rock-salt SnTe (space group Fm-3m) was studied in PBE0, where its unit-cell edge length a equals 6.370 angstrom. Measurements on SnTe (Fm-3m) find a = 6.328 Å.